Calculated properties

zinc-blende BP in F-43m, B-site Ir (IrB)
functional: HSE
remark: spin-orbit coupling matters here, and is left out; less sure for a partly filled d or f shell
ε(0/+1) − Ev: 0.81 eV
Ec − ε(0/+1): 1.15 eV
ε(-1/0) − Ev: 1.84 eV
Ec − ε(-1/0): 0.12 eV

4H-SiC in P63mc, Sc on Si's site next to a vacancy of C, on the hexagonal site of C and the quasi-cubic site of Si, net spin 0 μB at charge +1 and 1 μB at charge 0
functional: HISS
remark: this method missed its lab check
ε(0/+1) − Ev: 1.84 eV
Ec − ε(0/+1): 1.85 eV

monoclinic HfO₂, Ba–Ti defect pair (BaHf–TiHf), lowest formation energy configuration for each q
functional: r²SCAN
remark: not checked against measurements
ε(-3/-2) − Ev: 4.02 eV
pressure dependence of the (-2/-3) level above EV, d(ET − EV)/dP: 20 meV/GPa
shift per unit pressure of the (-2/-3) trap depth measured from the conduction band edge, EC − ET: -14 meV/GPa

MgO in Fm-3m, Cu on Mg's site, net spin 2 μB at charge +1 and 1 μB at charge 0
functional: HISS
remark: this method missed its lab check
ε(0/+1) − Ev: 1.63 eV
Ec − ε(0/+1): 6.18 eV

c-BAs, B-site Ir (IrB)
functional: G0W0 from r²SCAN + r²SCAN relaxation energies
remark: spin-orbit coupling matters here, and is left out; less sure for a partly filled d or f shell; not converged with the cell's size; not checked against measurements
ε(0/+1) − Ev: 0.91 eV
ε(-1/0) − Ev: 1.56 eV

ZrSiO4 in I41/amd, interstitial Mn
functional: DD-RSH-CAM
remark: a lower state may be missing; less sure for a partly filled d or f shell; a charge may not be stable; the carriers may be the host's own; this method missed its lab check
ε(-1/0) − Ev: 7.93 eV
Ec − ε(-1/0): 0.07 eV

ordered AlSb₀.₇₅As₀.₂₅ in P-43m, Al-site Sn (SnAl), atomically ordered alloy
functional: HSE06 + a hydrogenic model with r²SCAN's band mass
remark: spin-orbit coupling matters here, and is left out; this method missed its lab check
ε(0/+1) − Ev: 1.40 eV
Ec − ε(0/+1): 0.02 eV

ordered Ga₀.₁₂₅Al₀.₈₇₅N in Cm, Ag interstitial defect (Agᵢ), atomically ordered alloy
functional: DD-RSH-CAM
remark: a lower state may be missing; less sure for a partly filled d or f shell; not converged with the cell's size; this method missed its lab check
ε(+1/+2) − Ev: 0.95 eV
Ec − ε(+1/+2): 5.03 eV
ε(-1/+1) − Ev: 5.19 eV
Ec − ε(-1/+1): 0.79 eV

rutile GeO₂ in P4₂/mnm, O-site N (NO), total magnetic moment 1 μB for q = +4 and 0 μB for q = +3, metastable configuration at q = +3
functional: HSE
remark: it has rearranged away from the named sites; the same atoms are lower as another defect; one charge is never the lowest (negative U)
ε(+3/+4) − Ev: 0.58 eV
Ec − ε(+3/+4): 3.19 eV

C in Fd-3m, C–H defect pair (Cᵢ–Hᵢ), M_tot = 0 μ_B at q = +1, M_tot = 1 μ_B at q = 0
functional: HISS
remark: this method missed its lab check
ε(0/+1) − Ev: 1.30 eV
Ec − ε(0/+1): 4.72 eV

beta-Si3N4 in P63/m, O on N's site next to a vacancy of N, on the N site with 3 Si neighbours at a mean 1.73 Å and the N site with 3 Si neighbours at a mean 1.74 Å, net spin 0 μB at charge 0 and 1 μB at charge -1, in a metastable form at charge 0
functional: DD-r²SCAN
ε(-1/0) − Ev: 3.73 eV
Ec − ε(-1/0): 3.22 eV

α-Ga₂O₃, Ga-site Ca (CaGa)
functional: HSE
remark: the carriers may be the host's own; a charge may not be stable; the host's gap may be too narrow; not checked against measurements
ε(+1/+2) − Ev: 0.38 eV
Ec − ε(+1/+2): 4.26 eV